Computed values

Calculations on an O vacancy near the interface of amorphous HfO2 on monolayer WS2 (4.3 Å into the amorphous HfO2 from interface 2, at a site bonded to 4 Hf) with TASK (remark: one site in one model; shallow levels aren't counted; includes a wider rearrangement of the stack; a lower structure may be missing) yield a stable charge across the gap of monolayer WS2 of 2 e.